First-principles data

At the r2SCAN+rVV10 level, an O monomer on Zn(0001) shows a d_TS(ad–Zn), shortest, lowest-barrier hop of 1.84 Å, an adatom height at the transition state of the easiest hop, relative to the clean surface's outermost atom of 1.18 Å, a q_Bader at the saddle point of the easiest hop of -1.19 e and a size of the adatom's Hirshfeld spin moment at the activated state of the easiest hop of 0.00 μ_B.